Calculated properties

When diffusion of the interstitial C along the Σ5 (310)[001] symmetric tilt grain boundary in L12 Al3Sc is calculated with RPBE (remark: not checked against measurements), the energy change on moving the defect from bulk Al<sub>3</sub>Sc to the boundary (negative if energetically favourable) is -0.74 eV.

When a Sn–Sn defect pair (Sn<sub>Hf</sub>–Sn<sub>Hf</sub>) in monoclinic HfO<sub>2</sub> in P2<sub>1</sub>/c (charge 0, atom: Sn with 7 O at 2.04 to 2.41 Å, part of the defect) is calculated with r2SCAN meta-GGA, the ground-state q<sub>Bader</sub>(Sn) is 2.56 e.

We ran HSE06 (relaxed in HSE06) on one F atom replacing one O atom in amorphous In-Ga-Zn oxide (In:Ga:Zn atomic ratio 2:2:1) (at an O site originally bonded to In at 2.12 Å, Zn at 2.13 Å, In at 2.19 Å, In at 2.25 Å, Fermi level at the conduction band minimum, against ½F2 and ½O2) (remark: a learned potential made the glass; not checked against measurements; one site in one model) and found that its E<sub>f</sub> (q = +1) is -1.46 eV.

When polar orthorhombic (Pca21) HfO<sub>2</sub> with Zn on 9.38% of the cation sites and compensating vacancies on 4.69% of the O sites (zero stress, one Hf<sub>29</sub>Zn<sub>3</sub>O<sub>61</sub> special quasirandom structure (SQS)) is calculated with HSE06 hybrid DFT (remark: not checked against measurements), the ⟨ε<sub>∞</sub>⟩ is 4.32.

When V_Pd in a-Pd<sub>78</sub>Cu<sub>6</sub>Si<sub>16</sub> (avg. over sites) is calculated with RPBE on r2SCAN geometries (remark: not checked against measurements; a learned potential made the glass; sites were chosen for an easy hop of the host's atom), the vacancy migration barrier via a neighboring Pd atom is 0.28 eV.

When a Li-for-Ga substitution (Li<sub>Ga</sub>) in monoclinic Ga<sub>2</sub>O<sub>3</sub> (Ga site with O coordination number 4 and average bond distance 1.84 Å, supercell moment 3 μB for charge +1, 2 μB for charge 0, metastable atomic arrangement for charge 0) is calculated with HISS (remark: the spin is unsure; this method missed its lab check), the ε(0/+) − E<sub>v</sub> is 1.77 eV and the E<sub>c</sub> − ε(0/+) is 3.62 eV.

We ran HSE06 hybrid DFT on a Na-for-Ga substitution (Na<sub>Ga</sub>) in wurtzite GaN (lowest-energy structure taken separately for each charge) (remark: not checked against measurements) and found that its lowest eigenvalue of the elastic dipole tensor in charge state 0 (positive for lattice expansion) is 10.7 eV, its second-largest principal component of the elastic dipole tensor for charge state 0 (positive if the defect expands the lattice) is 10.9 eV and its largest principal value of the elastic dipole tensor in charge state 0 (positive for lattice expansion) is 11.6 eV.

When the reaction MoCp2Cl2* + Si(CH3)3* → MoCp2Cl* + SiCl(CH3)3* on Mo(110) is calculated with RPBE//rev-vdW-DF2 (remark: this method puts whole depositions too far uphill), the energy of reaction with all species adsorbed separately is -1.52 eV.